DFT results

the reaction of two HF with H2FSi-OH; OrbMol (a learned potential, on PBE0 structures); barrier: -0.217 eV; reaction energy: -0.387 eV
Σ9(221) boundary in copper with carbon occupying interstice 3 in a simulation cell 2 times the base size; LDA (SIESTA, on a learned potential's structure, single-ζ); specific resistance: 0.3595 fΩ m²
elementary xenon jump along O–Si⁴⁺–O in the amorphous SiO$_{2}$ network (model A, around site 60, intertetrahedral Si–O–Si angles 133° and 140°); DFT-HSE06; formation energy relative to the atom in crystalline Si: -7.10 eV; energy change in the hop: 0.800 eV
O adsorbed on monolayer Pt on Ag/Au(111); PET-MAD (a learned potential); O adsorption energy at 1/4 ML: -2.77 eV; O adsorption energy from 1/4 to 1/2 ML: -1.76 eV; O adsorption energy from 1/2 to 1 ML: -0.307 eV; upright O vibration at 1/4 ML: 346 cm⁻¹
sodium hopping along the O-Si⁴⁺-O unit at site 15, with Si-O-Si bond angles of 143° and 135°, at the -1.5%-strained SiO$_{2}$/Si(001) interface (model B, net charge +1); PET-MAD (a learned potential); formation energy relative to the atom in crystalline Si and a host with the same charge: -2.26 eV; energy change in the hop: -1.03 eV
Sb for Si in plane 5 (site 1, with 4 Si as neighbours) at a contact of amorphous Mo0.33Si0.67 on Si, sample 3; r²SCAN (VASP, relaxed, spin orbit: False); segregation energy from the bulk: -0.458 eV; shift of the electron barrier: -1.22 eV; volume added by the dopant: 8.70 Å³
H$_{3}$Ge-NHSiH$_{3}$ bond activation by insertion of AlCl; OrbMol (a learned potential, on PBE0 structures); binding energy of the complex: 36.16 kJ/mol; insertion barrier: 42.24 kJ/mol; reaction energy: -174.60 kJ/mol
Si⁰–Si¹⁺–O migration step of silicon at the boundary between (111)-oriented silicon and SiO$_{2}$ (structural model A, entry 18, 2.39 Å Si–Si separation, 135° Si–O–Si angle) with the structure strained by -2.0%; PET-MAD (a learned potential); formation energy relative to the atom in crystalline Si: 3.28 eV; migration barrier: 0.0503 eV
Ga-doped a-Zr$_{0.50}$Si$_{0.50}$/Si contact (sample 3, dopant on Si site 1 in plane 3, with 4 Si neighbors); a tunnelling model on HSE06 (VASP, unrelaxed); log10 of the contact resistivity in Ω cm²: -9.04
(10$\bar{1}$1) ruthenium grain boundary with one atom removed from the small-volume site per 2-fold cell; r²SCAN (our DFT code, relaxing); segregation energy per defect: -0.794 eV; boundary energy: 1.84 J/m²; excess volume: 0.361 Å; specific resistance: 0.5882 fΩ m²
Si hopping along O-Sn(for Si⁴⁺)-O at a Si(110)/SiO2 interface, model D (around 18: Si-O-Si 130° and 127°); r²SCAN (CP2K, on a learned potential's structure); formation energy relative to the atom in crystalline Si: 1.77 eV; energy change in the hop: 0.255 eV
Ga(CH$_{3}$) insertion into H$_{3}$Ge-Cl; ωB97M-V (Psi4); binding energy of the complex: 14.36 kJ/mol; insertion barrier: 38.58 kJ/mol; reaction energy: -146.55 kJ/mol
oxygen adlayer formed by exposing Zr(0001) to 3 langmuirs of O$_{2}$ at 600 K; kinetic Monte Carlo on BEEF-vdW (Quantum ESPRESSO); oxygen coverage: 0.36 ML
oxygen adlayer formed by exposing Mo(110) to 300 langmuirs of O$_{2}$ at 600 K; kinetic Monte Carlo on the mean of r²SCAN and BEEF-vdW; oxygen coverage: 1 ML
Ru (10$\bar{1}$4) GB with C_i (site 2) + S_Ru (tight site); PET-MAD (a learned potential); segregation energy per defect: -1.15 eV; boundary energy: 0.219 J/m²; excess volume: 0.631 Å
Cu Σ5(210) GB with interstitial S (site 1) in a 2× supercell; PET-MAD (a learned potential, grain ang: 16, relaxed ang: 12); segregation energy per defect: -0.805 eV; boundary energy: 0.53 J/m²; excess volume: 0.791 Å
Ru (20$\bar{2}$1) grain boundary with O at interstitial site 2; PET-MAD (a learned potential); segregation energy per defect: -0.965 eV; boundary energy: 0.179 J/m²; excess volume: 0.336 Å
Ru (11$\bar{2}$4) grain boundary with F at interstitial site 1 and B at interstitial site 2; PET-MAD (a learned potential); segregation energy per defect: -1.61 eV; boundary energy: 0.1 J/m²; excess volume: 0.679 Å
N diffusion step at the interface between Si(111) and SiO$_{2}$ (model A, O→Si⁴⁺→S pathway around site 10, S in place of O, Si-O-Si 133° and 122°); PET-MAD (a learned potential); energy change in the hop: -1.71 eV; migration barrier: 1.74 eV
In for Ge in plane 2 (site 3, with 1 Ge and 3 Si as neighbours) at a contact of amorphous Ti0.50(Si,Ge)0.50 on Si0.5Ge0.5, sample 7; r²SCAN (our DFT code, unrelaxed, spin orbit: False); segregation energy from the bulk: -0.273 eV; shift of the electron barrier: 0.620 eV
O–Si⁴⁺–O jump of B (q = +1) around site 24 (∠Si–O–Si = 136° and 125°) in model C of a thick rough Si(001)/SiO$_{2}$ interface at a strain of +3.0%; PET-MAD (a learned potential); energy change in the hop: -0.785 eV; migration barrier: 1.44 eV
Σ5(310) CSL boundary in Mo decorated with C at interstice no. 1; LDA (CP2K, unrelaxed, basis: double-ζ polarised, mesh ang: 28, reach ang: 12, transmission mesh ang: 130); specific resistance: 1.233 fΩ m²
C for Si in the film (site 7, with 7 Ti, 2 Ge and 1 Si as neighbours) at a contact of amorphous Ti0.50(Si,Ge)0.50 on Si0.5Ge0.5, wide sample 3; r²SCAN (VASP, relaxed); segregation energy from the bulk: -0.969 eV; shift of the electron barrier: 0.0237 eV; volume added by the dopant: -1.38 Å³
Sn-doped a-Ti$_{0.33}$Si$_{0.67}$/Si contact (sample 4, dopant on Si site 4 in plane 5, with 4 Si neighbors); DFT-r2SCAN; volume added by the dopant: 6.79 Å³; energy left once the dopant is taken out: 0.00010 eV; volume change left once the dopant is taken out, in size: 0.094 Å³
a-Ti$_{0.62}$(Si,Ge)0.38/Si$_{0.5}$Ge$_{0.5}$ junction with Si replaced by S at site 7 of the amorphous layer (neighbors: 7 Ti + 2 Si, sample 4); PET-MAD (a learned potential, unrelaxed); segregation energy from the bulk: -1.69 eV
O2 on Nb(110), with oxygen at 1/2 ML; BEEF-vdW (VASP, free layers: 2, layers: 5); O2 dissociation barrier: 0.00 eV; O2 dissociative adsorption energy: -7.80 eV; work function before O2 arrives: 5.17 eV
oxygen on a monolayer of Fe on Pt(111); BEEF-vdW (VASP); O adsorption energy at 1/4 ML: -3.54 eV; O adsorption energy from 1/4 to 1/2 ML: -2.65 eV; O adsorption energy from 1/2 to 1 ML: -1.52 eV; change in work function at 1/4 ML: 0.50 eV; upright O vibration at 1/4 ML: 410 cm⁻¹
Mo Σ27(552) GB with S segregated to both the large- and small-volume substitutional sites; PET-MAD (a learned potential); segregation energy per defect: -1.81 eV; boundary energy: 0.388 J/m²; excess volume: 1.06 Å
Se substituting for Si in the amorphous Ti$_{0.50}$(Si,Ge)0.50 contact film on Si$_{0.5}$Ge$_{0.5}$ (site 2 with 2 Ti, 1 Ge and 2 Si neighbors, wide sample 1); PET-MAD (a learned potential, unrelaxed); segregation energy from the bulk: -2.15 eV
Sn-doped a-Y$_{0.33}$Si$_{0.67}$/Si contact (sample 4, dopant on Si site 3 in plane 3, with 4 Si neighbors); a tunnelling model on r²SCAN (VASP, relaxed); log10 of the contact resistivity in Ω cm²: -8.82
oxygen on Al(111) at +0.5% strain; PET-MAD (a learned potential); O adsorption energy at 1/4 ML: -5.42 eV; O adsorption energy from 1/4 to 1/2 ML: -5.71 eV; O adsorption energy from 1/2 to 1 ML: -6.10 eV; upright O vibration at 1/4 ML: 390 cm⁻¹
H$_{3}$Si-SiH$_{3}$ bond activation by insertion of C(OH)$_{2}$; OrbMol (a learned potential, on PBE0 structures); insertion barrier: 67.51 kJ/mol; reaction energy: -130.79 kJ/mol; singlet-triplet gap of the attacker: 254.15 kJ/mol